the gas-phase silylation ScCl3 + Si2H6 → Sc(SiH3)Cl2 + SiH3Cl
functional: ωB97X-D3(BJ)
R_Sc–Cl (reacting bond in reactant 1): 2.27 Å
Mayer bond index for the Sc-Cl bond that reacts in the first reactant: 1.09
Hirshfeld charge of Sc in the first reactant: 0.70 e
d(Si–Si) of the reacting bond in the second reactant: 2.33 Å
order of the reacting silicon-silicon bond in the second reactant from Mayer analysis: 0.95
Hirshfeld charge q(Si) at the reaction centre of the second reactant: 0.2 e

gas-phase reaction Zr(NHEt)(NMe2)3 → Zr(NMe2)3 + NHEt
functional: a collision-limit estimate on ωB97M(2)//PBE0-D3(BJ)
remark: not checked against measurements
log10(k∞,max/s⁻¹) at 200 °C: -24.3
log10(k∞,max/s⁻¹) at 300 °C: -16.7
log10(k∞,max/s⁻¹) at 400 °C: -11.4

gas-phase reaction Zr(nPr)(OMe)3 → ZrH(OMe)3 + propene
functional: ωB97M(2)//PBE0-D3(BJ)
remark: not checked against measurements
ΔrH(298 K): 106.4 kJ/mol

pristine anatase TiO2(101), etch step CHF3(g) → CHF2 (on 1 O and 1 Ti) + F (on 1 Ti) (CHF3 breaking its C-F bond), simulation cell with a 1.16 nm² cross-section parallel to the surface
functional: HSE06-D3(BJ)//r2SCAN+rVV10
remark: not checked against measurements
E(TS) − E(adsorbed state): 1.81 eV
ΔE_TS (relative to the separated reactants): 1.37 eV
backward reaction barrier: 2.54 eV
E_a,overall (largest rise from any state to a later one): 1.81 eV

Ta5N6 (P63/mcm), Al migration by the interstitial mechanism
functional: optB86b-vdW on r2SCAN geometries
remark: not checked against measurements; a lower path may be missing
migration barrier within the (001) plane: 3.57 eV
upper bound on the migration barrier for three-dimensional diffusion: 9.62 eV
transition-state solution energy of Al, highest saddle, vs. elemental bulk Al: 4.13 eV

wurtzite cadmium sulfide (P63mc), C_i center
functional: r2SCAN+rVV10
Bader charge on C for defect charge state q = +4: -0.49 e
Bader charge on C for defect charge state q = +3: -0.42 e
Bader charge on C for defect charge state q = +2: -0.95 e
Bader charge on C for defect charge state q = +1: -0.94 e
Bader charge on C for defect charge state q = 0: -0.76 e

HfRuSi (P-62m), r2SCAN structure
functional: r2SCAN + Boltzmann transport with a constant relaxation time
remark: this method missed its lab check on Hall coefficients for a constant mean free path; so anisotropic that a polycrystal's value can lie far from the mean
ordinary low-field Hall coefficient R_H for B ∥ a at 295 K (negative for electrons): -0.543 ×10⁻¹⁰ m³/C
initial slope dρ_H/dB of the ordinary Hall resistivity at 295 K for B ∥ c (negative if electron-like): -9.24 ×10⁻¹⁰ m³/C
295 K ordinary Hall coeff. (low field, avg. over directions, − for electrons, + for holes): -3.44 ×10⁻¹⁰ m³/C

amorphous In-Ga-Zn oxide (In:Ga:Zn = 5:1:3), In atom (bonded to 6 O at 2.07 to 2.37 Å), defect-free, quenched sample 4
functional: HSE06 on r2SCAN geometries
remark: such values missed their lab check, which had only other elements; a learned potential made the glass
indium-115 quadrupolar coupling C_Q: 273 MHz

clean (110) surface of tungsten, reaction [C5H7O2]* + Hf(NEtMe)4 → NEtMe* + [C5H7O2]Hf(NEtMe)3* (Hf(NEtMe)4 = tetrakis(ethylmethylamido)hafnium) at a full inhibitor layer of acetylacetone (enol) (bound by Hacac → C5H7O2* + ½ H2; 2.7 per nm²), surface cell area 1.48 nm², p = 10 Pa
functional: transition-state theory on optB88-vdW//r2SCAN+rVV10
remark: not checked against measurements; from a constrained structure, not a true saddle; the final products' energy is unknown; with estimated vibrations
log10 of the site-normalized net reaction rate in s⁻¹ at 150 °C, with competing channels neglected: -54.3
log10 of the site-normalized net reaction rate in s⁻¹ at 250 °C, with competing channels neglected: -45.3
log10 of the site-normalized net reaction rate in s⁻¹ at 350 °C, with competing channels neglected: -39.2

aluminum arsenide (AlAs) (F-43m), As_Al at the (110) APB, with an in-plane translation away from the ideal structure, q = 0
functional: HSE06 on r2SCAN geometries
remark: not checked against measurements; the reference site may not be converged
E_seg at the site nearest the fault plane, negative for binding: -0.908 eV

copper (Cu) (Fm-3m), substitutional W-F pair (both on Cu sites), supercell with 108 lattice sites
functional: r²SCAN
d(W–F) in the lowest-energy structure found: 2.07 Å

short-circuited Pt(110)/wurtzite Al0.67Sc0.33N(0001)/Pt(110) capacitor, 8 cation layers thick, ordered alloy with minority cations in zigzag chains, fcc Pt strained to match the film, abrupt interfaces, single domain
functional: RPBE on r2SCAN+rVV10 geometries
remark: not checked against measurements; the electrode is strained by up to 6.5%
E_z in the film (+z along the out-of-plane polarization): -0.9 MV/cm